DFT results

formula	space group	case	functional	remark	result
pristine Mo(110)	-	band of the Ti-Cl stretch of Cl bonded to Mo and Ti (one mode per cell) at the reacting site after the step TiCl2* → TiCl* + Cl* (earlier: TiCl4 dissociates at its bond to Cl, then the fragment gives Cl to the face), slab model with a cell area of 1.1 nm²	PBEsol	such values missed their lab check in r2SCAN+rVV10; the product may have lower forms	harmonic wavenumber 334 cm^-1
β-phase Si₃N₄ (0001) surface with areal densities of 6.0 NH₂/nm² and 6.0 NH/nm²	-	band of the antisymmetric C-H stretch of CH3 bonded to N (the lower in wavenumber of 2 such; 2 modes per cell) at the reacting site after the step N-Hf(NH2)(NMe2)2* + NH3 → N-Hf(NH2)2(NMe2)* + HNMe2 (earlier: Hf(NMe2)4 binds at N-H and loses NMe2 as HNMe2, then NH3 replaces the grafted group's NMe2 with NH2, releasing HNMe2), slab model with a cell area of 1.5 nm²	rev-vdW-DF2	such values missed their lab check in r2SCAN+rVV10; the product may have lower forms	mean harmonic wavenumber weighted by IR intensity 2855 cm^-1
α-cristobalite SiO₂(101) surface with 4.9 single silanol groups per nm²	-	band of the bend of CH bonded to two C and Hf (the 5th highest in wavenumber of 5 such; 3 modes per cell) at the reacting site after the step O-Hf(C5H5)(NMe2)(OH)* + H2O → O-Hf(C5H5)(OH)2* + HNMe2 (earlier: HfCp(NMe2)3 binds at O-H and loses NMe2 as HNMe2, then H2O replaces the grafted group's NMe2 with OH, releasing HNMe2), slab model with a cell area of 1.6 nm²	rev-vdW-DF2	such values missed their lab check in r2SCAN+rVV10; the product may have lower forms	mean harmonic wavenumber weighted by IR intensity 794 cm^-1
H–Ge(111) (one Ge–H bond per surface Ge)	-	band of the rock of CH3 bonded to Si (the 3rd highest in wavenumber of 3 such; one mode per cell) at the reacting site after the step Ge-H* + SiMe3(NMe2) → Ge-SiMe3* + HNMe2, slab model with a cell area of 1.2 nm²	PBEsol	the product may have lower forms	harmonic wavenumber 650 cm^-1
hydroxyl-terminated monoclinic HfO₂(1̄11) with 2.3 terminal and 2.3 bridged OH per nm²	-	band of the skeletal bend at C bonded to C and three F (mixed with the symmetric C-F stretch of CF bonded to C and two F; skeletal bend at C bonded to C and two O; the highest in wavenumber of 4 such; one mode per cell) at the reacting site after the step OH* + CF3COOH → O2CCF3* + H2O, slab model with a cell area of 1.3 nm²	r2SCAN+rVV10	such values missed their lab check in r2SCAN+rVV10; the product may have lower forms	harmonic wavenumber 720 cm^-1; harmonic frequency of the deuterated isotopologue (D replacing H) 720 cm^-1
molybdenite (MoS₂)	P6₃/mmc, No. 194	S vacancy next to H in an interstitial position (V_S–Hᵢ), 2H polytype, at the measured lattice, charge +1, C3v symmetry, local vibrational mode: the highest of 2	HSE06	-	harmonic wavenumber 1075 cm^-1
hydroxylated α-Al₂O₃(11̄02) (4.1 terminal OH/nm², 4.1 bridging OH/nm²)	-	band of the symmetric C-H stretch of CH3 bonded to Si (3 modes per cell) at the reacting site after the step O-H* + SiMe3(NMe2) → O-SiMe3* + HNMe2, slab model with a cell area of 1.2 nm²	rev-vdW-DF2	such values missed their lab check in r2SCAN+rVV10; the product may have lower forms	mean harmonic wavenumber weighted by IR intensity 2910 cm^-1
zinc-blende GaAs	F-43m	Te on As's site next to interstitial H, charge 0, C3v symmetry, local vibrational mode: the 2nd highest of 2, a bend or wag of H across its bond to Ga, 2-fold degenerate	HSE06 at r2SCAN's lattice	-	harmonic mode frequency ω (64-site supercell, Brillouin zone sampled at one point) 766 cm^-1
saturated GaN(101̄0) with one Ga–NH₂ bond per topmost Ga and one N–H bond per topmost N	-	band of the wag of NH2 bonded to Ga (mixed with the rock of NH2 bonded to Ga; the higher in wavenumber of 2 such; one mode per cell) at the reacting site after the step N-H* + HfCl4 → N-HfCl3* + HCl, slab model with a cell area of 1.0 nm²	r2SCAN+rVV10	the product may have lower forms	harmonic wavenumber 742 cm^-1; harmonic frequency of the deuterated isotopologue (D replacing H) 551 cm^-1
pristine Co(0001)	-	band of the antisymmetric Co-O stretch of O bonded to three Co (2 modes per cell) at the reacting site after the step MoO2Cl2 → MoOCl2* + O*, slab model with a cell area of 0.8 nm²	rev-vdW-DF2	such values missed their lab check in r2SCAN+rVV10; the product may have lower forms	mean harmonic wavenumber weighted by IR intensity 429 cm^-1
c-BN	-	B-site Mg next to H in an interstitial position (Mg_B–Hᵢ), charge -2, Cs symmetry, local vibrational mode: the 2nd highest of 3, a bend or wag of H across its bond to B	r²SCAN	-	harmonic wavenumber 2144 cm^-1; harmonic frequency with the defect's H replaced by D 1553 cm^-1
cubic Sc2O3	Ia-3	N on O's site next to a vacancy of Sc, charge +1, C1 symmetry, local vibrational mode: the highest of 2	RPBE at r2SCAN's lattice	its lab check passed, but had no case like this	harmonic wavenumber 1026 cm^-1
2H-Se₂W	-	Se-site O next to a W vacancy (O_Se–V_W), 2H polytype, at the measured lattice, charge -2, C1 but nearly Cs symmetry, local vibrational mode: the 3rd highest of 3	HSE06	the ground state's spin is unsure; may lie within the host's longitudinal optical band	harmonic mode frequency ω (72-site supercell, Brillouin zone sampled at one point) 321 cm^-1
CdTe	-	Te-site P (P_Te), charge -1, Td symmetry, local vibrational mode: the only one, 3-fold degenerate	RPBE at r2SCAN's lattice	-	harmonic mode frequency ω (64-site supercell, Brillouin zone sampled at one point) 303 cm^-1
GaP	-	P-site N next to Ga-site Zn (N_P–Zn_Ga), charge -1, C3v symmetry, local vibrational mode: the 2nd highest of 2	RPBE at r2SCAN's lattice	-	harmonic mode frequency ω (64-site supercell, Brillouin zone sampled at one point) 448 cm^-1
InP	-	In-site Be (Be_In), charge -1, Td symmetry, local vibrational mode: the 2nd highest of 2, 3-fold degenerate, in a phonon gap	r²SCAN	its lab check passed, but had no case like this	harmonic wavenumber 245 cm^-1; harmonic mode frequency ω (64-site supercell, Brillouin zone sampled at one point) 243 cm^-1
otherwise H-covered Si(110)	-	band of the Si-H stretch of SiH bonded to Ge and two Si (one mode per cell) beside the reacting site before the step B2H6(g) → BH3* + BH3(g) (at two bonded surface atoms (bare Ge and bare Ge)), 1.3 nm² cell	r2SCAN+rVV10	-	harmonic wavenumber 2129 cm^-1; anharmonic frequency (Morse estimate) 2048 cm^-1; harmonic frequency of the deuterated isotopologue (D replacing H) 1531 cm^-1
pristine Ir(111)	-	band of the symmetric C-H stretch of CH2 bonded to C and Zn (one mode per cell) at the reacting site after the step ZnEt2 → ZnEt* + Et*, slab model with a cell area of 1.0 nm²	r2SCAN+rVV10	such values missed their lab check in r2SCAN+rVV10; noisy force constants; the product may have lower forms	harmonic wavenumber 3019 cm^-1; anharmonic frequency (Morse estimate) 2887 cm^-1; harmonic frequency of the deuterated isotopologue (D replacing H) 2192 cm^-1
bare hexagonal La2O3(0001)	-	band of the La-O stretch of O bonded to La and Mo (mixed with the antisymmetric La-O stretch of O bonded to three La and Mo; the lower in wavenumber of 2 such; 2 modes per cell) at the reacting site after the step MoO2Cl2 → MoO2Cl* + Cl*, 1.2 nm² cell	r2SCAN+rVV10	such values missed their lab check in r2SCAN+rVV10; the product may have lower forms	mean harmonic wavenumber weighted by IR intensity 323 cm^-1
a-InGaZnO₄ (6.9 OH/nm²)	-	loss peak (mostly the antisymmetric deformation of CH3 bonded to N; the higher in wavenumber of 2 such) in the infrared difference spectrum (after less before, reacting groups only, field normal to the surface, 20 cm-1 line width) of the step O-H* + O-SiMe2(NMe2)* → (O)2SiMe2* + HNMe2 (earlier: SiMe2(NMe2)2 binds at O-H and loses NMe2 as HNMe2), slab model with a cell area of 1.2 nm²	r2SCAN+rVV10	such values missed their lab check in r2SCAN+rVV10; one small patch, and a learned potential made the glass; the product may have lower forms	harmonic wavenumber 1505 cm^-1
Si₀.₅Ge₀.₅(100), with OH on each dimer's Si and H on its Ge, on alternate sides of the row	-	band of the Si-O stretch of OH bonded to Si (mixed with the bend of OH bonded to Si; motion of the slab's own bonds; the higher in wavenumber of 2 such; 3 modes per cell) at the reacting site before the step O-H* + HfCl4 → O-HfCl3* + HCl, slab model with a cell area of 1.2 nm²	PBEsol	one random arrangement of the alloy	mean harmonic wavenumber weighted by IR intensity 857 cm^-1
zinc-blende SZn	F4̄3m, No. 216	H in an interstitial position (Hᵢ), charge -1, C2v symmetry, local vibrational mode: the 3rd highest of 3, a bend or wag of H across its bonds to Zn and Zn	r²SCAN	-	harmonic wavenumber 830 cm^-1; harmonic mode frequency ω (64-site supercell, Brillouin zone sampled at one point) 837 cm^-1; harmonic frequency with the defect's H replaced by D 598 cm^-1
wurtzite AlN	P63mc	C on Al's site, charge 0, Cs symmetry, local vibrational mode: the highest of 3	RPBE at r2SCAN's lattice	-	harmonic wavenumber 982 cm^-1